| compound | symmetry | functional | calculated Eg (incl. any SOC shift) − STH level depth [eV] |
|---|---|---|---|
| Ba6 Ge6 O25 Zn6 | P1 | derived from HSE06, and from the study of self-trapping (r2SCAN, with the carrier's self-interaction removed), with any spin-orbit correction | 1.52 |
| K1 O5 Se1 V1 | P2₁ | derived from HSE06, and from the study of self-trapping (r2SCAN, with the carrier's self-interaction removed), with any spin-orbit correction | 2.39 |
| Ba9(AsO5)(AsO4)5 | P1 | derived from HSE06, and from the study of self-trapping (r2SCAN+rVV10, with the carrier's self-interaction removed), with any spin-orbit correction | 2.66 |
| Ba3 Mo4 O16 Sn1 | C2 | derived from HSE06, and from the study of self-trapping (r2SCAN, with the carrier's self-interaction removed), with any spin-orbit correction | 1.52 |
| Cl4 Cu1 Ga1 | I4̄ | derived from HSE06, and from the study of self-trapping (r2SCAN, with the carrier's self-interaction removed), with any spin-orbit correction | 3.07 |
| Bi1 Ca1 O6 Sr1 Ta1 | P2₁ | derived from HSE06, and from the study of self-trapping (r2SCAN, with the carrier's self-interaction removed), with any spin-orbit correction | 1.98 |
| Cu1 K1 Li1 O4 P1 | P1 | derived from HSE06, and from the study of self-trapping (r2SCAN, with the carrier's self-interaction removed), with any spin-orbit correction | 1.20 |
| CuAlF4 | P21/c | derived from HSE06, and from the study of self-trapping (r2SCAN, with the carrier's self-interaction removed), with any spin-orbit correction | 1.41 |
| Ba3 Hf2 O8 | C2/m | derived from HSE06, and from the study of self-trapping (r2SCAN, with the carrier's self-interaction removed), with any spin-orbit correction | 2.45 |
| InBF4 | Pnma | derived from HSE06, and from the study of self-trapping (r2SCAN+rVV10, with the carrier's self-interaction removed), with any spin-orbit correction | 1.34 |
| Mg3Zn16AlO(OH)20F19 | P1 | derived from HSE06, and from the study of self-trapping (r2SCAN, with the carrier's self-interaction removed), with any spin-orbit correction | 2.52 |
| As1 F10 K2 Sb1 | P1̄ | derived from HSE06, and from the study of self-trapping (r2SCAN+rVV10, with the carrier's self-interaction removed), with any spin-orbit correction | 1.80 |
| F7 Ge2 Nb1 O1 | Pc | derived from HSE06, and from the study of self-trapping (r2SCAN+rVV10, with the carrier's self-interaction removed), with any spin-orbit correction | 1.59 |
| Bi2 O11 S3 | Cc | derived from HSE06, and from the study of self-trapping (r2SCAN, with the carrier's self-interaction removed), with any spin-orbit correction | 1.03 |
| Au1 Na23 O36 Si12 | P1 | derived from HSE06, and from the study of self-trapping (r2SCAN, with the carrier's self-interaction removed), with any spin-orbit correction | 2.86 |
| Ba4 F20 Mo5 O10 Pb1 | P1 | derived from HSE06, and from the study of self-trapping (r2SCAN, with the carrier's self-interaction removed), with any spin-orbit correction | 1.58 |
| Be4 Cd1 H16 Mg3 | P4̄ | derived from HSE06, and from the study of self-trapping (r2SCAN, with the carrier's self-interaction removed), with any spin-orbit correction | 1.22 |
| Cs8 F1 H7 S4 Se3 | Pm | derived from HSE06, and from the study of self-trapping (r2SCAN+rVV10, with the carrier's self-interaction removed), with any spin-orbit correction | 2.65 |
| F8 Na1 O4 Rb4 V1 W1 | P2₁/m | derived from HSE06, and from the study of self-trapping (r2SCAN+rVV10, with the carrier's self-interaction removed), with any spin-orbit correction | 2.09 |
| Al2 Ba6 Ga10 O25 | P1 | derived from HSE06, and from the study of self-trapping (r2SCAN, with the carrier's self-interaction removed), with any spin-orbit correction | 1.81 |
| Ca1 F12 Sn3 | P2₁ | derived from HSE06, and from the study of self-trapping (r2SCAN, with the carrier's self-interaction removed), with any spin-orbit correction | 1.79 |
| potassium hydroxide (KOH) | P2₁/c | derived from HSE06, and from the study of self-trapping (r2SCAN, with the carrier's self-interaction removed), with any spin-orbit correction | 2.36 |
| Bi1 Ca2 Nb1 O6 | R3 | derived from HSE06, and from the study of self-trapping (r2SCAN, with the carrier's self-interaction removed), with any spin-orbit correction | 1.78 |
| Ag1 Na23 O36 Si12 | P1 | derived from HSE06, and from the study of self-trapping (r2SCAN, with the carrier's self-interaction removed), with any spin-orbit correction | 2.15 |
| bismuth sulphate (Bi₂(SO₄)₃) | C2/c | derived from HSE06, and from the study of self-trapping (r2SCAN, with the carrier's self-interaction removed), with any spin-orbit correction | 1.62 |
| O11 S4 | P2₁ | derived from HSE06, and from the study of self-trapping (r2SCAN+rVV10, with the carrier's self-interaction removed), with any spin-orbit correction | 1.66 |
| F2 H1 K1 O6 Te2 | P1 | derived from HSE06, and from the study of self-trapping (r2SCAN+rVV10, with the carrier's self-interaction removed), with any spin-orbit correction | 1.21 |
| Na3Zn4InF12 | Pmc21 | derived from HSE06, and from the study of self-trapping (r2SCAN+rVV10, with the carrier's self-interaction removed), with any spin-orbit correction | 0.77 |
| F6 H1 Na1 O1 Te1 | P1 | derived from HSE06, and from the study of self-trapping (r2SCAN+rVV10, with the carrier's self-interaction removed), with any spin-orbit correction | 1.44 |
| Cl5 Cu1 K4 | C2/m | derived from HSE06, and from the study of self-trapping (r2SCAN, with the carrier's self-interaction removed), with any spin-orbit correction | 2.82 |
| H2 O8 Si2 Sr5 | P2₁/c | derived from HSE06, and from the study of self-trapping (r2SCAN, with the carrier's self-interaction removed), with any spin-orbit correction | 1.09 |
| H6 N4 O13 | P1 | derived from HSE06, and from the study of self-trapping (r2SCAN+rVV10, with the carrier's self-interaction removed), with any spin-orbit correction | 1.36 |